SiCl* dissociation to Cl* and Si* on the W(110) surface by r²SCAN+rVV10//rev-vdW-DF2 (remark: not checked against measurements) → ΔE_rxn (species adsorbed separately) -0.77 eV
decomposition of surface-bound CH2CO to surface-bound CHCO and hydrogen adatom on Ru(10-15) by optB88-vdW//rev-vdW-DF2 (remark: not checked against measurements) → ΔE_rxn (species adsorbed separately) -0.29 eV
step in which adsorbed CH2C(CH)N and adsorbed O react to give adsorbed CHC(CH)N and adsorbed OH on Mo(111) by r²SCAN+rVV10//rev-vdW-DF2 (remark: not checked against measurements) → ΔE_rxn (species adsorbed separately) 0.38 eV
Al(CH3)3Cl(ads) → Al(CH3)3(ads) + Cl(ads) on CoAl(110) with mixed Al/Co termination by r²SCAN+rVV10//rev-vdW-DF2 (remark: this method puts whole depositions too far uphill; the slab's lower magnetic state isn't used) → ΔE_rxn (species adsorbed separately) -0.95 eV
CH* → C* + H* on the Si-terminated (10-12) surface of TaSi2 by r²SCAN+rVV10//rev-vdW-DF2 (remark: not checked against measurements; the surface itself rearranges) → ΔE_rxn (species adsorbed separately) 0.86 eV
decomposition of surface-bound CH3NC(CH3)N to surface-bound CH3C(N)NCH2 and hydrogen adatom on Cu(111) by r²SCAN+rVV10//rev-vdW-DF2 (remark: not checked against measurements) → ΔE_rxn (species adsorbed separately) 0.72 eV
amorphous SiO2 with a methylated surface, used as a model of SiOCH, having 2.8 Si-CH3 and 1.4 OH per square nanometer, reaction O-H* + CoCp2 → O-Co(C5H5)* + CpH (CoCp2 = bis(cyclopentadienyl)cobalt), slab cell with a surface area of 1.45 nm² by HSE06-D3(BJ)//r²SCAN+rVV10 (remark: not checked against measurements; one patch of a glass that a learned potential made; the slab may have a lower form) → reaction energy from the separated reactants to the adsorbed products -0.36 eV, ΔEr for non-interacting reactants going to non-interacting products, with the surface annealed 0.08 eV
Si(100)-(2×1), with one F on each dimer atom, etch step (*Si)2(*SiF)SiF + F2(g) → (*Si)2SiF2 + *SiF2 (F2 breaking the Si-Si dimer bond; biaxially strained by +2%), 1.23 nm² cell by HSE06-D3(BJ)//r²SCAN+rVV10 (remark: not checked against measurements) → E_rxn (product minus isolated reactants) -8.34 eV
the reaction Mo((CH3)3CN)(N(CH3)2)* → Mo((CH3)3CN)* + N(CH3)2* on Si-terminated tetragonal MoSi2(112) by r²SCAN+rVV10//rev-vdW-DF2 (remark: this method puts whole depositions too far uphill) → ΔE_rxn (species adsorbed separately) 0.17 eV
the reaction CH2C(CH2)N* → CH2C(CH)N* + H* on Al-terminated θ-CuAl2(001) by r²SCAN+rVV10//rev-vdW-DF2 (remark: not checked against measurements; the surface itself rearranges) → ΔE_rxn (species adsorbed separately) 1.25 eV
NH2/NH-terminated amorphous Si3N4 (4.3 NH2/nm², 4.3 NH/nm²), reaction [CHO2]* + MoO2Cl2 → Cl* + [CHO2]MoO2Cl at a full inhibitor layer of HCOOH (bound by HCOOH + NH2* → CHO2* + NH3; 4.3 per nm²), less one molecule per cell,, slab cell with a surface area of 1.16 nm² by HSE06-D3(BJ)//r²SCAN+rVV10 (remark: not checked against measurements; its edge-sharing tetrahedra may be unusually reactive; one patch of a glass that a learned potential made; the separated products may be too high; the slab has a lower form) → reaction energy from the separated reactants to the separated products 0.54 eV
*SiH3F → *SiH2F + *H on C54-TiSi2(111) (Si-terminated) by rev-vdW-DF2 (remark: not checked against measurements) → ΔE_rxn (species adsorbed separately) -0.25 eV
bare TiN(100), reaction Ru(EtCp)2 → C14H17Ru* + H* (by C-H scission, on the surface's metal atoms; Ru(EtCp)2 = bis(ethylcyclopentadienyl)ruthenium) at a full inhibitor layer of 1,3-dimethylimidazol-2-ylidene (bound by IMe → C5H7N2* + ½ H2; 3.4 per nm²), less one molecule per cell,, 1.78 nm² cell by r²SCAN+rVV10 (remark: not checked against measurements; other bonds change too) → reaction energy from the separated reactants to the adsorbed products 0.14 eV
the reaction Al(C2H5)(acac)* → Al(C2H5)* + acac* on Al-terminated RuAl(100), acac: acetylacetonate by optB88-vdW//rev-vdW-DF2 (remark: this method puts whole depositions too far uphill) → ΔE_rxn (species adsorbed separately) 1.99 eV
H-terminated Si0.5Ge0.5(100)-(2×1) surface with one H per dimer atom, etch step F2(g) → 2 F (together on its neighbour Si), with the surface's Ge-Si and Si-H parted (the first reaction of F2 near the Ge-Si dimer bond of (*Si)2(*SiH)GeH), one Ge at the site coordinated before the step to H at 1.54 Å and Si at 2.40, 2.41 and 2.44 Å, 1.22 nm² simulation cell by ωB97M-V//r²SCAN+rVV10 (remark: not checked against measurements; one random arrangement of the alloy; other bonds change too) → energy change from the separated reactants to the product -7.58 eV
*CH3CHCH2 → *CH2CHCH2 + *H on Ir(211) predosed with oxygen to 3.7 atoms nm⁻², lateral cell area: 1.09 nm² by rev-vdW-DF2 (remark: not checked against measurements) → ΔE_rxn (species adsorbed separately) -0.31 eV
dissociation of cyclo[CH2CH2CHCHCH]* into CpH* and H* on the Rh(111) surface by r²SCAN+rVV10//rev-vdW-DF2 (remark: not checked against measurements; the slab's lower magnetic state isn't used) → ΔE_rxn (species adsorbed separately) -0.45 eV
amorphous HfO2 with 6.7 OH per nm², reaction O-H* + HfCp2Me2 → O-Hf(C5H5)2Me* + CH4 (HfCp2Me2 = bis(cyclopentadienyl)dimethylhafnium) at a full inhibitor layer of acetic acid (bound by AcOH + OH* → C2H3O2* + H2O; 6.7 per nm²), less one molecule per cell,, 1.19 nm² cell by rev-vdW-DF2//r²SCAN+rVV10 (remark: not checked against measurements; a surface atom is drawn up, over an unknown barrier; one patch of a glass that a learned potential made) → reaction energy from the separated reactants to the adsorbed products -1.44 eV, reaction energy from the separated reactants to the separated products -1.22 eV
the reaction PF* → F* + P* on Si-terminated IrSi(011) (axes b < a < c) by rev-vdW-DF2 (remark: not checked against measurements) → ΔE_rxn (species adsorbed separately) -0.85 eV
the reaction Mo(N(CH3)2)(NH)* → Mo(N(CH3)2)* + NH* on Mo/N-terminated β-Mo2N(001) by optB88-vdW//rev-vdW-DF2 (remark: this method puts whole depositions too far uphill) → ΔE_rxn (species adsorbed separately) 0.68 eV
reaction HCl* + O* → OH* + Cl* on Ni/Si-terminated NiSi(010) (axes b < a < c) by rev-vdW-DF2 (remark: not checked against measurements) → ΔE_rxn (species adsorbed separately) -1.07 eV
Al(C2H5)Cl(ads) → Al(C2H5)(ads) + Cl(ads) on IrAl(110) with mixed Al/Ir termination by r²SCAN+rVV10//rev-vdW-DF2 (remark: this method puts whole depositions too far uphill) → ΔE_rxn (species adsorbed separately) 0.06 eV
reaction CpH* → (Cp)* + H* on Si-terminated ZrSi2(021) (axes c < a < b) by r²SCAN+rVV10//rev-vdW-DF2 (remark: not checked against measurements) → ΔE_rxn (species adsorbed separately) 0.00 eV